Computed values

DFT (r2SCAN) run on ScPtGa (P63/mmc) finished: density = 10.07 g cm⁻³, average nearest-neighbor distance = 2.674 Å, unit-cell edge length a = 4.383 Å, c-axis length = 6.137 Å, mean Sc-site bond distance (CN = 14) = 2.975 Å
DFT (r2SCAN) run on niobium metal, [001] axis strained uniaxially by -1.5% finished: density = 8.603 g cm⁻³, average nearest-neighbor distance = 2.856 Å, shortest Nb nearest-neighbour distance = 2.856 Å, distance from Nb to its farthest first-shell neighbor = 2.856 Å, ⟨ε_⊥⟩ = 0.563 % [observed: unstrained Nb (cubic, Im-3m): density = 8.57 g/cm³ (298 K)]
DFT (r2SCAN) run on Mg2LaSc3Zr2O2 (Fmmm) finished: density = 4.631 g cm⁻³, average nearest-neighbor distance = 2.445 Å, unit-cell edge length a = 8.863 Å, unit cell dimension b = 9.174 Å, c-axis length = 9.469 Å, average distance between Sc and its 2 nearest neighbours = 2.198 Å
DFT (r2SCAN) run on ordered Sn0.5Ge1.5C3 (I-4m2) finished: density = 5.918 g cm⁻³, average nearest-neighbor distance = 1.910 Å, unit-cell edge length a = 3.164 Å, c-axis length = 22.91 Å, mean C-site bond distance (CN = 4) = 1.932 Å
DFT (r2SCAN) run on MgNiAl2 (Cmcm) finished: density = 3.672 g cm⁻³, average nearest-neighbor distance = 2.476 Å, unit-cell edge length a = 3.884 Å, unit cell dimension b = 9.027 Å, c-axis length = 7.066 Å, mean Mg-site bond distance (CN = 13) = 2.941 Å
DFT (r2SCAN) run on ordered CsIn0.5Ga0.5Se2 (C2) finished: density = 4.325 g cm⁻³, average nearest-neighbor distance = 2.790 Å, unit-cell edge length a = 7.960 Å, unit cell dimension b = 12.60 Å, c-axis length = 6.433 Å, cell angle beta (conventional cell) = 114.2 deg
DFT (r2SCAN) run on anatase-type stannic oxide (I41/amd) finished: density = 6.102 g cm⁻³, average nearest-neighbor distance = 2.058 Å, unit-cell edge length a = 4.005 Å, c-axis length = 10.23 Å, mean Sn-site bond distance (CN = 6) = 2.066 Å [observed: SnO2 (tetragonal, P42/mnm): density = 6950 kg/m³ (293 K)]
DFT (r2SCAN) run on Mo4MgGeC2 (P-6m2) finished: density = 7.570 g cm⁻³, average nearest-neighbor distance = 2.291 Å, unit-cell edge length a = 3.100 Å, c-axis length = 13.30 Å, mean Mg-site bond distance (CN = 12) = 3.056 Å
r2SCAN+D3(BJ) run on SbAs3S2Se4 (Cm) finished: density = 4.945 g cm⁻³, average nearest-neighbor distance = 2.456 Å, unit-cell edge length a = 19.13 Å, unit cell dimension b = 3.751 Å, c-axis length = 6.869 Å, cell angle beta (conventional cell) = 98.17 deg
r2SCAN+rVV10 run on Mo2PdTe3Se3 (R3) finished: density = 6.878 g cm⁻³, average nearest-neighbor distance = 2.581 Å, unit-cell edge length a = 6.434 Å, c-axis length = 18.55 Å, mean Mo-site bond distance (CN = 6) = 2.677 Å
DFT (PBEsol) run on ZrV2Mo3 (Cmmm) finished: density = 8.697 g cm⁻³, average nearest-neighbor distance = 2.599 Å, unit-cell edge length a = 4.513 Å, unit cell dimension b = 13.05 Å, c-axis length = 3.117 Å, mean Zr-site bond distance (CN = 8) = 2.762 Å
DFT (r2SCAN) run on ZrRuRh2B (P4/mmm) finished: density = 9.815 g cm⁻³, average nearest-neighbor distance = 2.219 Å, unit-cell edge length a = 4.090 Å, c-axis length = 4.136 Å, mean Zr-site bond distance (CN = 12) = 2.903 Å
DFT (r2SCAN) run on NiCu3Ag (Cm) finished: density = 9.590 g cm⁻³, average nearest-neighbor distance = 2.515 Å, unit-cell edge length a = 8.191 Å, unit cell dimension b = 3.662 Å, c-axis length = 5.806 Å, cell angle beta (conventional cell) = 134.7 deg
r2SCAN+D3(BJ) run on AlGaTe3 (P21/m) finished: density = 4.978 g cm⁻³, average nearest-neighbor distance = 2.644 Å, unit-cell edge length a = 6.966 Å, unit cell dimension b = 4.007 Å, c-axis length = 11.52 Å, cell angle beta (conventional cell) = 95.98 deg
DFT (r2SCAN) run on La6As2SbP3 (C2/m) finished: density = 5.573 g cm⁻³, average nearest-neighbor distance = 3.046 Å, unit-cell edge length a = 19.10 Å, unit cell dimension b = 4.375 Å, c-axis length = 8.779 Å, cell angle beta (conventional cell) = 103.4 deg
DFT (r2SCAN) run on ordered Mg0.5Hg0.5Te (P3m1) finished: density = 5.748 g cm⁻³, average nearest-neighbor distance = 2.815 Å, unit-cell edge length a = 4.616 Å, c-axis length = 7.516 Å, mean Mg-site bond distance (CN = 4) = 2.804 Å
DFT (r2SCAN) run on Ti2Au4Ni2B (I4/mmm) finished: density = 12.59 g cm⁻³, average nearest-neighbor distance = 2.246 Å, unit-cell edge length a = 6.015 Å, c-axis length = 7.374 Å, d_avg (Au site to first-shell neighbours) = 2.201 Å
DFT (r2SCAN) run on beta-dichromium nitride finished: density = 6.896 g cm⁻³, average nearest-neighbor distance = 1.907 Å, unit-cell edge length a = 4.743 Å, c-axis length = 4.376 Å, mean Cr-site bond distance (CN = 3) = 1.920 Å [observed: density = 6.51 g/cm³ (hexagonal, theoretical), a = 4.805, c = 4.479 Å (hexagonal, 298 K)]
DFT (r2SCAN) run on ordered Au2Sn0.5Si0.5S3 (Cm) finished: density = 6.151 g cm⁻³, average nearest-neighbor distance = 2.249 Å, unit-cell edge length a = 7.976 Å, unit cell dimension b = 12.36 Å, c-axis length = 6.171 Å, cell angle beta (conventional cell) = 90.61 deg
DFT (r2SCAN) run on CdCo3O4 (R3m) (remark: not the ground state) finished: density = 5.762 g cm⁻³, average nearest-neighbor distance = 1.977 Å, unit-cell edge length a = 3.281 Å, c-axis length = 32.75 Å, mean Co-site bond distance (CN = 4) = 1.981 Å
DFT (r2SCAN) run on MnFeCo6B4 (Amm2) finished: density = 7.973 g cm⁻³, average nearest-neighbor distance = 2.113 Å, unit-cell edge length a = 4.164 Å, unit cell dimension b = 7.190 Å, c-axis length = 7.062 Å, average distance between Mn and its 15 nearest neighbours = 2.480 Å
r2SCAN+D3(BJ) run on Sr2TeBrCl (P3m1) finished: density = 4.154 g cm⁻³, average nearest-neighbor distance = 3.075 Å, average distance between Br and its 3 nearest neighbours = 3.070 Å, average distance between Cl and its 3 nearest neighbours = 2.948 Å
DFT (r2SCAN) run on Co2ZnGe2 (P-3m1) finished: density = 8.264 g cm⁻³, average nearest-neighbor distance = 2.370 Å, unit-cell edge length a = 4.012 Å, c-axis length = 4.734 Å, mean Zn-site bond distance (CN = 6) = 2.443 Å
DFT (PBEsol) run on ordered Sc0.5In0.25Ga0.25N (R-3m) finished: density = 6.183 g cm⁻³, average nearest-neighbor distance = 2.216 Å, unit-cell edge length a = 3.182 Å, c-axis length = 30.36 Å, mean Ga-site bond distance (CN = 6) = 2.181 Å